First-principles data

Q: What does PBEsol give for W2Ta2CN [P2/m, no. 10]?
A: The D(E) averaged from about 0.2 eV below to about 0.2 eV above EF is 0.435 states/eV per atom.

Q: What does PBEsol give for La6CdInC2 [P4/mmm] (+0.8% biaxial strain in the (110) plane)?
A: The (110) out-of-plane strain is -0.632 %.